formula; symmetry; theory; mean distance from Sr to its 12 nearest neighbours [Å]; mean distance from Ca to its 12 nearest neighbours [Å]
SrCaLa2Pd4As4; C2/m; DFT-r2SCAN; 3.276; 3.257